{"compound": "monoclinic hafnium niobium telluride (Hf₂NbTe₆)", "space_group": "C2/m", "method": "rVV10", "bulk modulus [GPa]": 29}